DFT results

hybrid DFT (HSE06) run on orthorhombic Ba4SbAsO (Cmcm, No. 63) finished: ε∞ = 7.47, refractive index = 2.73, birefringence Δn = 0.071, sub-gap reflectivity R = 0.216, electronic polarizability = 39.2 Å³ per formula unit
hybrid DFT (HSE06) run on monoclinic BaGaH5 (P21, No. 4) finished: ε∞ = 3.64, refractive index = 1.91, birefringence Δn = 0.017, sub-gap reflectivity R = 0.098, electronic polarizability = 11.0 Å³ per formula unit
hybrid DFT (HSE06) run on wurtz-stannite Ag2ZnSiS4 finished: ε∞ = 5.42, refractive index = 2.33, birefringence Δn = 0.087, sub-gap reflectivity R = 0.159, electronic polarizability = 23.6 Å³ per formula unit
r2SCAN and r2SCAN+rVV10 run on rhombohedral YInSe2 (R-3m, No. 166) finished: ε∞ = 8.51, lattice contribution to the permittivity ε_latt = 21.3, refractive index = 2.92, birefringence Δn = 0.230, sub-gap reflectivity R = 0.240, electronic polarizability = 19.1 Å³ per formula unit
hybrid DFT (HSE06) run on monoclinic NaBS2O8 (P2/c, No. 13) finished: ε∞ = 2.18, refractive index = 1.48, birefringence Δn = 0.064, sub-gap reflectivity R = 0.037, electronic polarizability = 10.3 Å³ per formula unit
DFT (r2SCAN) run on phoenicochroite (Pb2CrO5) finished: ε∞ = 4.92, lattice contribution to the permittivity ε_latt = 20.2, refractive index = 2.22, birefringence Δn = 0.153, sub-gap reflectivity R = 0.143, electronic polarizability = 17.6 Å³ per formula unit [expt.: refractive index = 2.38 (phoenicochroite, single crystal, at 589 nm, middle principal value)]
DFT (r2SCAN) run on ZnHfO3 (R-3c) (remark: has imaginary modes) finished: ε∞ = 4.38, refractive index = 2.09, birefringence Δn = 0.047, sub-gap reflectivity R = 0.125, electronic polarizability = 7.46 Å³ per formula unit, highest polar LO phonon frequency = 692 1/cm
hybrid DFT (HSE06) run on alpha-Hg2MoO4 finished: ε∞ = 5.73, refractive index = 2.39, birefringence Δn = 0.497, sub-gap reflectivity R = 0.169, electronic polarizability = 16.3 Å³ per formula unit